Simulation summary

stannite Cu2ZnGeS4 by HSE -> calculated smallest direct gap 1.70 eV, ρ 4.32 g/cc, energy above the convex hull of competing phases 6 meV/atom [measured: band gap = 2.25 eV (stannite, 300 K, direct), density = 4.354 g/cm³ (stannite, 300 K, X-ray)]
Ca4SbBr5 in Cmmm by HSE -> calculated smallest direct gap 2.50 eV